Simulation summary

An O atom (bonded to 3 In; 3.68 Å from the defect) at an O vacancy (charge 0; the missing O was bonded to 1 In, 1 Ga and 1 Zn; nearest metals Ga at 1.5 Å, Zn at 1.8 Å, In at 1.8 Å, In at 3.4 Å and Zn at 3.4 Å) in a-InGaZnO<sub>4</sub> cooled at a rate of 3 × 10¹² K/s was studied in HSE06 on r2SCAN geometries (remark: such values missed their lab check; a learned potential made the glass), where its C_Q (e²qQ/h) of ¹⁷O equals 4.30 MHz.